Calculations on α-PbO2-type GeO2 in Pbcn with r2SCAN yield a net moment of 0.0 μB/atom. Calculations on GaInSbAs in P3m1, trigonal with r²SCAN+rVV10 yield a density of 5.59 g/cm³, an energy above competing phases of 44 meV/atom and a cohesive energy of 3.16 eV/atom.